DFT results

crystal; system; functional; remark; result
HF/HCl-induced Si–O scission in Si(OH)₃-OSi(OH)₃ (a cluster mimicking SiO₂) in aqueous medium; 3 additional explicit water molecules, 1 M preassociated etchant, alternative associative pathway, not the lowest path found; PBE0-D3(BJ)/SMD//B3LYP-D4; this method missed its lab check; Gibbs energy barrier at 25 °C (largest rise from the reactants or any minimum reached first) 56.2 kJ/mol
Si–Sn bond cleavage in SiH₃-SnH₃ (a cluster model of SiGeSn) by OH⁻ in aqueous solution; 3 extra explicit H2O, [etchant] = 1 M, direct, adduct-free alternative to the lowest pathway found; r2SCAN-D4/SMD//B3LYP-D4; "this method missed its lab check; a structure keeps a stray imaginary mode"; Gibbs energy barrier at 25 °C (largest rise from the reactants or any minimum reached first) 53.2 kJ/mol
reaction GeH₂(GeH₃)-GeH₃ + HF₂⁻ (Ge-Ge cleavage, aqueous, Ge cluster model); microsolvated by 3 additional H2O, c(etchant) = 1 mol/L, direct path without an adduct; ωB97M-V/SMD//B3LYP-D4; "this method missed its lab check; a lower path may exist; ωB97M-V's barriers for Ge and SiGe are far above those from measured etch rates"; "Gibbs energy barrier at 25 °C (largest rise from the reactants or any minimum reached first) 145.8 kJ/mol; log10 of the Eyring rate per bond in s⁻¹ (25 °C, 1 mol/L of etchant) -12.8; log10 of the second-order Eyring rate constant per bond in L mol⁻¹ s⁻¹ (25 °C, dilute limit) -12.8"
aqueous Ge-O scission with HF as the etching species (Ge(OH)₃-OSiH₃ cluster for SiGe oxide); 3 additional explicit H₂O, etchant at 1 mol L⁻¹, associative reaction path; r2SCAN-D4/SMD//B3LYP-D4; this method missed its lab check; "Gibbs energy barrier at 25 °C (largest rise from the reactants or any minimum reached first) 25.5 kJ/mol; log10 of the Eyring rate per bond in s⁻¹ (25 °C, 1 mol/L of etchant) 8.3"
Si–Ge bond cleavage in SiH₂(OH)-GeH₃ (a cluster model of SiGe) by OH⁻ in aqueous solution; 3 additional explicit H₂O, etchant at 1 mol L⁻¹, associative reaction path; LC-ωPBE-D3(BJ)/SMD//B3LYP-D4; "this method missed its lab check; ωB97M-V's barriers for Ge and SiGe are far above those from measured etch rates"; "Gibbs energy barrier at 25 °C (largest rise from the reactants or any minimum reached first) 62.3 kJ/mol; log10 of the Eyring rate per bond in s⁻¹ (25 °C, 1 mol/L of etchant) 1.9"
aqueous cleavage of the Ge-Si bond of GeH-Si at a corner of a ten-atom cage cut from silicon and capped with H, as on a (111) face, with Si elsewhere (a cluster model of SiGe) by water; direct reaction in pure water with no adduct, 3 more waters included explicitly, alternative to the lowest route found; LC-ωPBE-D3(BJ)/SMD//B3LYP-D4; "this method missed its lab check; ωB97M-V's barriers for Ge and SiGe are far above those from measured etch rates"; Gibbs energy barrier at 25 °C (largest rise from the reactants or any minimum reached first) 215.4 kJ/mol
the aqueous cleavage of the Ti-O bond of Ti(OH)3-OTi(OH)3 (a cluster model of TiO2) by acid hydrolysis with H3O⁺; 3 further explicit waters, etchant at 1 mol/L, hydrolysis; ωB97M-V/SMD//B3LYP-D4; "this method missed its lab check; the metal has fewer neighbors than in many solids, so may react far more easily than its film; the metal may hold too few waters; ωB97M-V's barriers on metals are below measured ones; forms with a further bridge, which can be much lower, were left out"; "Gibbs energy barrier at 25 °C (largest rise from the reactants or any minimum reached first) 40.1 kJ/mol; log10 of the Eyring rate per bond in s⁻¹ (25 °C, 1 mol/L of etchant) 5.8"
the aqueous cleavage of the Ge-Ge bond of Ge(OH)3-GeH3 (a cluster model of germanium) by water; 3 further explicit waters, in pure water, associative path; PBE0-D3(BJ)/SMD//B3LYP-D4; "this method missed its lab check; ωB97M-V's barriers for Ge and SiGe are far above those from measured etch rates"; "Gibbs energy barrier at 25 °C (largest rise from the reactants or any minimum reached first) 149.9 kJ/mol; log10 of the Eyring rate per bond in s⁻¹ (25 °C, in pure water) -13.5"
HF-mediated hydrolysis of the Si–F bond on halogen-etched silicon in aqueous media (cluster model: SiH₂(SiH₃)–F); 3 additional explicit H₂O, etchant at 1 mol L⁻¹, associative reaction path; DLPNO-CCSD(T)/CBS//B3LYP-D4 plus ωB97M-V/SMD solvation; this method missed its lab check; "Gibbs energy barrier at 25 °C (largest rise from the reactants or any minimum reached first) 72.3 kJ/mol; log10 of the Eyring rate per bond in s⁻¹ (25 °C, 1 mol/L of etchant) 0.1"
Si-N bond breaking by H2O (HF-assisted, aqueous, Si3N4 cluster model SiF₃-N(SiH₃)₂); 3 additional explicit H₂O, etchant at 1 mol L⁻¹, associative reaction path; LC-ωPBE-D3(BJ)/SMD//B3LYP-D4; "this method missed its lab check; a structure keeps a stray imaginary mode; ωB97M-V's Si-N barriers are far below those from measured etch rates"; "Gibbs energy barrier at 25 °C (largest rise from the reactants or any minimum reached first) 71.7 kJ/mol; log10 of the Eyring rate per bond in s⁻¹ (25 °C, 1 mol/L of etchant) 0.2"
the aqueous cleavage of the Si-O bond of SiF3-OAs(OH)2 (a cluster model of arsenic-doped oxide) by OH⁻; 3 further explicit waters, etchant at 1 mol/L, a second alternative to the lowest path found, associative path; ωB97M-V/C-PCM//B3LYP-D4; this method missed its lab check; Gibbs energy barrier at 25 °C (largest rise from the reactants or any minimum reached first) 76.2 kJ/mol
oxidation of the Si–H bond in the SiGe cluster model SiH(GeH₃)F–H by HO₂⁻ in water; 3 additional explicit water molecules, 1 M etchant, stepwise oxidation; ωB97M-V/SMD//B3LYP-D4; "this method missed its lab check; probably too high, as this functional overestimates saddles with a long O-O bond"; "Gibbs energy barrier at 25 °C (largest rise from the reactants or any minimum reached first) 74.9 kJ/mol; log10 of the Eyring rate per bond in s⁻¹ (25 °C, 1 mol/L of etchant) -0.3; log10 of the second-order Eyring rate constant per bond in L mol⁻¹ s⁻¹ (25 °C, dilute limit) 6.1"
the aqueous cleavage of the Si-O bond of Si(OSi(OH)3)(OH)2-OSi(OH)3 (a cluster model of SiO2) by F⁻; 3 further explicit waters, etchant at 1 mol/L, associative path; LC-ωPBE-D3(BJ)/SMD//B3LYP-D4; this method missed its lab check; "Gibbs energy barrier at 25 °C (largest rise from the reactants or any minimum reached first) 62.9 kJ/mol; log10 of the Eyring rate per bond in s⁻¹ (25 °C, 1 mol/L of etchant) 1.8"
the aqueous cleavage of the Ge-Si bond of GeH2(OH)-SiH3 (a cluster model of SiGe) by HF; 3 further explicit waters, etchant at 1 mol/L, an alternative to the lowest path found, associative path; r2SCAN-D4/SMD//B3LYP-D4; "this method missed its lab check; ωB97M-V's barriers for Ge and SiGe are far above those from measured etch rates"; Gibbs energy barrier at 25 °C (largest rise from the reactants or any minimum reached first) 146.4 kJ/mol
Hf–O bond cleavage in Hf(OH)₂F-OHf(OH)₃ (a cluster model of HfO₂) by H₃PO₄ in aqueous solution; microsolvated by 3 additional H2O, etchant at 1 M, associative route (new group binds the metal first), not the lowest identified; PBE0-D3(BJ)/SMD//B3LYP-D4; "this method missed its lab check; the vibrations don't confirm a saddle; the metal has fewer neighbors than in many solids, so may react far more easily than its film; the metal may hold too few waters; ωB97M-V's barriers on metals are below measured ones; forms with a further bridge, which can be much lower, were left out"; Gibbs energy barrier at 25 °C (largest rise from the reactants or any minimum reached first) 66.2 kJ/mol
the aqueous cleavage of the Si-Ge bond of SiH2(GeH3)-GeH3 (a cluster model of SiGe) by water (helped by H3PO4); 3 further explicit waters, etchant at 1 mol/L, direct path with no adduct; r2SCAN-D4/SMD//B3LYP-D4; "this method missed its lab check; ωB97M-V's barriers for Ge and SiGe are far above those from measured etch rates"; "Gibbs energy barrier at 25 °C (largest rise from the reactants or any minimum reached first) 131.1 kJ/mol; log10 of the Eyring rate per bond in s⁻¹ (25 °C, 1 mol/L of etchant) -10.2"
aqueous oxidation of the Si-Si bond of Si(OSiH3)2(SiH3)-SiH3 (a cluster model of silicon under its native oxide) by peracetic acid; 3 additional explicit water molecules, 1 M etchant, stepwise oxidation; PBE0-D3(BJ)/SMD//B3LYP-D4; this method missed its lab check; "Gibbs energy barrier at 25 °C (largest rise from the reactants or any minimum reached first) 81.4 kJ/mol; log10 of the Eyring rate per bond in s⁻¹ (25 °C, 1 mol/L of etchant) -1.5"
aqueous cleavage of the Si-N bond of Si(NH2)2-NH in the ring Si(NH2)2NH(SiH2NH) (a cluster model of silicon nitride) by HF with H3O⁺; 3 additional explicit water molecules, 1 M preassociated etchant, alternative associative pathway, not the lowest path found; ωB97M-V/SMD//B3LYP-D4; "this method missed its lab check; ωB97M-V's Si-N barriers are far below those from measured etch rates"; Gibbs energy barrier at 25 °C (largest rise from the reactants or any minimum reached first) 18.5 kJ/mol
wet-etch step in which aqueous F⁻ breaks the Ge-Si bond of the SiGe cluster model GeH(SiH₃)(OH)-SiH₃; microsolvated by 3 additional H2O, c(etchant) = 1 mol/L, direct path without an adduct; ωB97M-V/SMD//B3LYP-D4; "this method missed its lab check; ωB97M-V's barriers for Ge and SiGe are far above those from measured etch rates"; "Gibbs energy barrier at 25 °C (largest rise from the reactants or any minimum reached first) 136.8 kJ/mol; log10 of the Eyring rate per bond in s⁻¹ (25 °C, 1 mol/L of etchant) -11.2; log10 of the second-order Eyring rate constant per bond in L mol⁻¹ s⁻¹ (25 °C, dilute limit) -11.2"
aqueous cleavage of the Ge-O bond of GeH(GeH3)2-OH (a cluster model of germanium) by H2O2 (keeping its O-O bond); 3 additional explicit H₂O, etchant at 1 mol L⁻¹, associative reaction path; ωB97M-V/SMD//B3LYP-D4; this method missed its lab check; "Gibbs energy barrier at 25 °C (largest rise from the reactants or any minimum reached first) 99.6 kJ/mol; log10 of the Eyring rate per bond in s⁻¹ (25 °C, 1 mol/L of etchant) -4.6; log10 of the second-order Eyring rate constant per bond in L mol⁻¹ s⁻¹ (25 °C, dilute limit) -4.6"
hydrolytic Si–O bond scission by water alone in aqueous Si(OH)₃-OAl(OH)₂(H₂O) (a molecular model of aluminum silicate); competing associative path, not the lowest found, 3 extra explicit waters, pure water; ωB97M-V/SMD//B3LYP-D4; "this method missed its lab check; the metal has fewer neighbors than in many solids, so may react far more easily than its film; the metal may hold too few waters; forms with a further bridge, which can be much lower, were left out"; Gibbs energy barrier at 25 °C (largest rise from the reactants or any minimum reached first) 85.9 kJ/mol
water attack that cleaves the Ge–N bond of the oxidized germanium nitride surface model Ge(OH)₃-NHGe(OH)₃ in an aqueous medium; +3 explicit H2O, pure H2O, associative; ωB97M-V/C-PCM//B3LYP-D4; this method missed its lab check; "Gibbs energy barrier at 25 °C (largest rise from the reactants or any minimum reached first) 69.2 kJ/mol; log10 of the Eyring rate per bond in s⁻¹ (25 °C, in pure water) 0.7"
SiO₂ etching by aqueous OH⁻ plus N(CH₃)₄⁺ (cluster Si(OSiH₃)₂F-OSiH₃, Si-O bond broken); associative reaction path, 1 M etchant as a preformed complex, 3 added explicit waters; ωB97M-V/C-PCM//B3LYP-D4; this method missed its lab check; "Gibbs energy barrier at 25 °C (largest rise from the reactants or any minimum reached first) 50.5 kJ/mol; log10 of the Eyring rate per bond in s⁻¹ (25 °C, 1 mol/L of preassociated etchant) 3.9"
the aqueous cleavage of the B-O bond of B(OH)F-OSi(OH)3 (a cluster model of borosilicate glass) by OH⁻; 3 further explicit waters, etchant at 1 mol/L, an alternative to the lowest path found, associative path; r2SCAN-D4/SMD//B3LYP-D4; this method missed its lab check; Gibbs energy barrier at 25 °C (largest rise from the reactants or any minimum reached first) 68.3 kJ/mol
the aqueous cleavage of the B-N bond of B(NH2)(OH)-NHB(NH2)2 (a cluster model of boron nitride) by F⁻; 3 further explicit waters, etchant at 1 mol/L, an alternative to the lowest path found, associative path; ωB97M-V/C-PCM//B3LYP-D4; this method missed its lab check; Gibbs energy barrier at 25 °C (largest rise from the reactants or any minimum reached first) 107.2 kJ/mol
wet-etch step in which aqueous F⁻ breaks the Y-O bond of the Y₂O₃ cluster model YF₂(H₂O)-OY(OH)₂(H₂O); microsolvated by 3 additional H2O, etchant at 1 M, associative route (new group binds the metal first), not the lowest identified; r2SCAN-D4/SMD//B3LYP-D4; "this method missed its lab check; the metal has fewer neighbors than in many solids, so may react far more easily than its film; the metal may hold too few waters; ωB97M-V's barriers on metals are below measured ones; forms with a further bridge, which can be much lower, were left out"; Gibbs energy barrier at 25 °C (largest rise from the reactants or any minimum reached first) 42.6 kJ/mol
aqueous cleavage of the Hf-O bond of Hf(OH)3-OY(OH)2(H2O) (a cluster model of doped or mixed HfO2) by water; hydrolysis in pure water, 3 additional explicit water molecules; ωB97M-V/C-PCM//B3LYP-D4; "this method missed its lab check; the metal has fewer neighbors than in many solids, so may react far more easily than its film; the metal may hold too few waters; ωB97M-V's barriers on metals are below measured ones; forms with a further bridge, which can be much lower, were left out"; "Gibbs energy barrier at 25 °C (largest rise from the reactants or any minimum reached first) 96.6 kJ/mol; log10 of the Eyring rate per bond in s⁻¹ (25 °C, in pure water) -4.1"
Si–O cleavage reaction of Si(OH)₃-OH with H₂F₃⁻ (solvent: water); 3 extra explicit H2O, [etchant] = 1 M, associative alternative to the lowest pathway found; ωB97M-V/SMD//B3LYP-D4; this method missed its lab check; Gibbs energy barrier at 25 °C (largest rise from the reactants or any minimum reached first) 48.5 kJ/mol
Si–O cleavage reaction of Si(OH)₃-OH with HF₂⁻ (solvent: water); 1 further explicit water, etchant at 1 mol/L, associative path; LC-ωPBE-D3(BJ)/SMD//B3LYP-D4; "this method missed its lab check; with so few waters the separated reactants lie too high, so the etchant seems too reactive"; "Gibbs energy barrier at 25 °C (largest rise from the reactants or any minimum reached first) 44.0 kJ/mol; log10 of the Eyring rate per bond in s⁻¹ (25 °C, 1 mol/L of etchant) 5.1"
the aqueous cleavage of the Si-O bond of SiH2(OH)-OSiH3 (a cluster model of hydrogen silsesquioxane) by acid hydrolysis with H3O⁺; 3 further explicit waters, etchant at 1 mol/L, associative path; DLPNO-CCSD(T)/CBS//B3LYP-D4 plus ωB97M-V/SMD solvation; "this method missed its lab check; probably too high, as the hydronium must stay beside the bond"; "Gibbs energy barrier at 25 °C (largest rise from the reactants or any minimum reached first) 84.0 kJ/mol; log10 of the Eyring rate per bond in s⁻¹ (25 °C, 1 mol/L of etchant) -1.9"
aqueous cleavage of the Si-O bond of Si(CH3)3-OSi(OH)3 (a cluster model of a silylated oxide or low-k film) by water; pure water, 3 explicit water molecules added, direct reaction, no adduct formed; LC-ωPBE-D3(BJ)/SMD//B3LYP-D4; this method missed its lab check; "Gibbs energy barrier at 25 °C (largest rise from the reactants or any minimum reached first) 149.2 kJ/mol; log10 of the Eyring rate per bond in s⁻¹ (25 °C, in pure water) -13.3"
aqueous Si–F bond cleavage in Si(OH)₃-F by H2O with the assistance of HF; 3 extra explicit H2O, [etchant] = 1 M, associative alternative to the lowest pathway found; PBE0-D3(BJ)/SMD//B3LYP-D4; this method missed its lab check; Gibbs energy barrier at 25 °C (largest rise from the reactants or any minimum reached first) 79.8 kJ/mol